Calculated properties

| Formula | Space group | Functional | Remark | Formation energy per atom [eV atom⁻¹] |
|---|---|---|---|---|
| Mg₂HgS₂Te | Cm, #8 | PET-MAD-S 1.6 (machine-learned potential) | - | -1.02 |
| ZrPt3S8 | P-3m1 | PET-OMat-S (machine-learned potential) | doubtful: it includes the strain energy of another functional's geometry | -0.66 |
| Ba₅SrLa₂Zn₈ | I4/mmm, #139 | r²SCAN+SOC | doubtful: it includes the strain energy of another functional's geometry | -0.20 |
| TaMo3S7Se | P3m1 | r²SCAN+D3(BJ) | - | -1.07 |
| Zr₂Ta₂FeCo | P42₁2, #90 | DFT (r2SCAN) | - | -0.01 |
| Ba₄CuO₅ | I4/m, #87 | DFT-PBEsol | - | -1.99 |
| Ga₆AlNSb₆ | Imm2, #44 | DFT-PBEsol | - | -0.07 |
| Mn₄Pt₂ZnCu | C222, #21 | SevenNet-l3i5 (machine-learned potential) | - | -0.15 |
| Rb2KHg3Sb2 | R-3m | hybrid DFT (HSE06) | doubtful: it includes the strain energy of another functional's geometry | -0.13 |
| Na2ScSbTe4 | P2/m | hybrid DFT (HSE06) | doubtful: it includes the strain energy of another functional's geometry | -0.95 |
| K2HgTiSe4 | I-42m | MACE-MPA-0+D3(BJ) (machine-learned potential) | - | -0.97 |
| Na₂MgZnF₆ | R3, #146 | DFT-PBEsol | - | -2.81 |
| Li2SrGeS3Se | Cm | DFT-PBEsol | - | -1.24 |
| Ni₆Ge₂Si | P6̄2m, #189 | DFT-PBEsol | - | -0.45 |
| Y₅N₃O₃ | Pmm2, #25 | DFT (r2SCAN) | - | -2.48 |
| Li3AuI4 | Amm2 | PET-OMat-S (machine-learned potential) | - | -1.01 |
| Ag₂CdSiSe₂Te₂ | Cm, #8 | PET-OMat-S (machine-learned potential) | - | -0.26 |
| MgHg₇S₅Se₃ | P3m1, #156 | hybrid DFT (HSE06) | doubtful: it includes the strain energy of another functional's geometry | -0.39 |
| Nb₂Ni | P4/nmm, #129 | optB86b-vdW | doubtful: it includes the strain energy of another functional's geometry | -0.10 |
| InGa₃B₃As₇ | R3m, #160 | PET-MAD-S 1.6 (machine-learned potential) | - | -0.05 |
| In₅GaSe₈ | I4̄, #82 | MACE-MPA-0 (machine-learned potential) | - | -0.49 |
| Mn₂CoMg | F4̄3m, #216 | hybrid DFT (HSE06) | doubtful: it includes the strain energy of another functional's geometry | 0.22 |
| Ba₆Bi₃S₂ | I4/mmm, #139 | AM05 | doubtful: it includes the strain energy of another functional's geometry | -1.20 |
| Sc₅SnSe₄ | I4/m, #87 | DFT (r2SCAN) | - | -1.59 |
| TiIrSi | Pnma, #62 | MS1 | - | -0.97 |
| CuAuInSn₂ | P3m1, #156 | PET-OMat-S (machine-learned potential) | - | -0.02 |
| Ta₂Co₉Ni | P4/mmm, #123 | DFT (r2SCAN) | - | -0.05 |
| MgZn₄SSe₄ | I4̄m2, #119 | PET-OMat-S (machine-learned potential) | - | -0.83 |
| Rb2TlCl5 | I4mm | DFT (r2SCAN) | - | -1.57 |
| Co₂NiPd | P2₁/m, #11 | DFT-PBEsol | - | 0.07 |
| Pb4CaTe5 | R-3m | SCAN | doubtful: it includes the strain energy of another functional's geometry | -0.66 |
| SnMoSSe₃ | Pm, #6 | DFT (r2SCAN) | doubtful: it includes the strain energy of another functional's geometry | -0.42 |